First-principles data

Ba4RhAsBr2 (P2/m)
functional: r²SCAN+rVV10 shifted to the HSE06 gap
refractive index nb at 589 nm: 3.41
n(589 nm) at 30° from c: 3.39
refractive index at 589 nm in a direction 11° from the a axis: 3.97

trigonal KCaBe₂(BO₃)₂F (P3̄1c)
functional: r²SCAN shifted to the HSE06 gap
refractive index for 589 nm light polarised normal to the c axis: 1.61
index of refraction for c-polarized light (589 nm): 1.57

ZnMo2O4 (P1)
functional: r²SCAN+U shifted to the HSE06 gap
n(589 nm) at 13° from c: 2.37
n(589 nm) at 36° from the b axis: 2.40
refractive index at 589 nm in a direction 3° from the a axis: 2.41

monoclinic Cd₄SiS₆ (Cc)
functional: r²SCAN shifted to the HSE06 gap
refractive index nb at 589 nm: 2.42
n(589 nm) at 35° from c: 2.43
refractive index at 589 nm in a direction 55° from the a axis: 2.44

monoclinic LaAgP₄O₁₂ (P2₁/c)
functional: r²SCAN shifted to the HSE06 gap
refractive index nb at 589 nm: 1.64
index of refraction for a-polarized light (589 nm): 1.65
RI (λ = 589 nm, ⊥ ab plane): 1.67

Li2NiO3 (C2/m)
functional: r²SCAN+U shifted to the HSE06 gap
RI (λ = 589 nm, ⊥ ab plane): 2.57
refractive index nb at 589 nm: 2.85
index of refraction for a-polarized light (589 nm): 2.87

SmYS2Br2 (Pmm2)
functional: r²SCAN+rVV10 shifted to the HSE06 gap
index of refraction for a-polarized light (589 nm): 2.23
refractive index nb at 589 nm: 2.27
index of refraction for c-polarized light (589 nm): 2.12

monoclinic caesium metaphosphate (P2₁/c)
functional: r²SCAN shifted to the HSE06 gap
refractive index nb at 589 nm: 1.57
refractive index at 589 nm in a direction 55° from the a axis: 1.58
n(589 nm) at 32° from c: 1.60

CsRbAgSb (Ama2)
functional: r²SCAN+rVV10 shifted to the HSE06 gap
index of refraction for a-polarized light (589 nm): 3.40
refractive index nb at 589 nm: 3.68
index of refraction for c-polarized light (589 nm): 2.81

orthorhombic CaCoCl₄ (Cmcm)
functional: r²SCAN+U+rVV10 shifted to the HSE06 gap
index of refraction for a-polarized light (589 nm): 1.73
refractive index nb at 589 nm: 1.73
index of refraction for c-polarized light (589 nm): 1.76

CsPuS2 (R-3m)
functional: r²SCAN+rVV10 shifted to the HSE06 gap
refractive index for 589 nm light polarised normal to the c axis: 2.73
index of refraction for c-polarized light (589 nm): 2.22

monoclinic NaPaBrCl₄ (C2/m)
functional: r²SCAN+rVV10 shifted to the HSE06 gap
refractive index at 589 nm in a direction 27° from the a axis: 1.66
refractive index nb at 589 nm: 1.68
n(589 nm) at 43° from c: 1.70

monoclinic C₄H₁₆CoN₁₁O₃ (C2/c)
functional: r²SCAN+rVV10 shifted to the HSE06 gap
n(589 nm) at 40° from c: 1.63
refractive index nb at 589 nm: 1.88
refractive index at 589 nm in a direction 50° from the a axis: 1.93

trigonal KNaTiBr₆ (P312)
functional: r²SCAN+rVV10 shifted to the HSE06 gap
refractive index for 589 nm light polarised normal to the c axis: 2.10
index of refraction for c-polarized light (589 nm): 2.14

orthorhombic ScVNi₂Sn₂ (Pmn2₁)
functional: r²SCAN shifted to the HSE06 gap
index of refraction for a-polarized light (589 nm): 3.73
refractive index nb at 589 nm: 3.98
index of refraction for c-polarized light (589 nm): 4.07

orthorhombic Rb₃ScBi₂ (Ibam)
functional: r²SCAN shifted to the HSE06 gap + SOC
index of refraction for a-polarized light (589 nm): 3.05
refractive index nb at 589 nm: 2.89
index of refraction for c-polarized light (589 nm): 2.69

rhombohedral BaNi(SeO₄)₂ (R3̄)
functional: r²SCAN+U shifted to the HSE06 gap
refractive index for 589 nm light polarised normal to the c axis: 1.85
index of refraction for c-polarized light (589 nm): 1.79

monoclinic C₈H₁₀N₂O₂ (P2₁)
functional: r²SCAN+rVV10 shifted to the HSE06 gap
refractive index nb at 589 nm: 1.62
n(589 nm) nearly ⊥ bc: 1.79
n(589 nm) at 7° from c: 1.86

orthorhombic YSc₂PuO₈ (Cmmm)
functional: r²SCAN shifted to the HSE06 gap
index of refraction for a-polarized light (589 nm): 2.29
refractive index nb at 589 nm: 2.45
index of refraction for c-polarized light (589 nm): 2.46

monoclinic Rb₂NiPt₂O₆ (C2/m)
functional: r²SCAN+U shifted to the HSE06 gap
RI (λ = 589 nm, ⊥ ab plane): 2.00
index of refraction for a-polarized light (589 nm): 2.33
refractive index nb at 589 nm: 2.33

triclinic C₂₂H₃₂MnN₁₂O₁₀ (P1̄)
functional: r²SCAN+rVV10 shifted to the HSE06 gap
n(589 nm) at 49° from the b axis: 1.47
n(589 nm) at 38° from c: 1.81
refractive index at 589 nm in a direction 47° from the a axis: 1.87

tetragonal BiMn₂PaO₈ (I4̄m2)
functional: r²SCAN+U shifted to the HSE06 gap
refractive index for 589 nm light polarised normal to the c axis: 2.81
index of refraction for c-polarized light (589 nm): 2.83

monoclinic ordered BaI₁.₅Br₀.₅ (C2/m)
functional: r²SCAN+rVV10 shifted to the HSE06 gap
n(589 nm) at 21° from c: 1.89
refractive index nb at 589 nm: 1.90
refractive index at 589 nm in a direction 44° from the a axis: 1.91

orthorhombic strontium metavanadate (Pnma)
functional: r²SCAN shifted to the HSE06 gap
index of refraction for a-polarized light (589 nm): 2.25
refractive index nb at 589 nm: 2.15
index of refraction for c-polarized light (589 nm): 2.26

monoclinic NaCrPuO₆ (P2₁/c)
functional: r²SCAN shifted to the HSE06 gap
n(589 nm) at 38° from c: 1.91
refractive index nb at 589 nm: 2.10
refractive index at 589 nm in a direction 45° from the a axis: 2.20

rhombohedral BaSrAsBr (R3m)
functional: r²SCAN+rVV10 shifted to the HSE06 gap
refractive index for 589 nm light polarised normal to the c axis: 2.86
index of refraction for c-polarized light (589 nm): 2.69

Rb2Se3O7 (P-1)
functional: r²SCAN shifted to the HSE06 gap
n(589 nm) at 20° from c: 1.69
n(589 nm) at 20° from the b axis: 1.81
refractive index at 589 nm in a direction 16° from the a axis: 1.82

monoclinic Na₃BP₂ (P2₁/c)
functional: r²SCAN shifted to the HSE06 gap
n(589 nm) at 5° from c: 2.10
refractive index nb at 589 nm: 2.52
n(589 nm) nearly ⊥ bc: 2.89

monoclinic RbBiClF₃ (C2/m)
functional: r²SCAN shifted to the HSE06 gap
n(589 nm) at 20° from c: 1.65
refractive index nb at 589 nm: 1.67
refractive index at 589 nm in a direction 34° from the a axis: 1.72

chalcopyrite AGS (I4̄2d)
functional: r²SCAN shifted to the HSE06 gap
refractive index for 589 nm light polarised normal to the c axis: 2.61
index of refraction for c-polarized light (589 nm): 2.58
experiment: refractive index 2.4521 (at 1064 nm, in the basal plane, 298 K), refractive index 2.525 (single crystal, at 600 nm, along c)

hexagonal Sr₃SbAs₂ (P6̄2m)
functional: r²SCAN+rVV10 shifted to the HSE06 gap
refractive index for 589 nm light polarised normal to the c axis: 2.84
index of refraction for c-polarized light (589 nm): 3.93

orthorhombic lead(II) telluride (Cmcm)
functional: r²SCAN shifted to the HSE06 gap + SOC
index of refraction for a-polarized light (589 nm): 4.75
refractive index nb at 589 nm: 4.60
index of refraction for c-polarized light (589 nm): 5.03
experiment: PbTe (rock salt, Fm-3m): refractive index 5.7 (300 K)